DFT results

At the HISS+SOC level, Pt6MgAl (Fm-3m) shows a theoretical band gap of 0.00 eV. At the HSE06 level, K2MgZnF6 (Fm-3m) (remark: doubtful: it includes the strain energy of another functional's geometry) shows an energy of mixing from KZnF3 and KMgF3 in the Pm-3m structure of 0.387 meV/atom.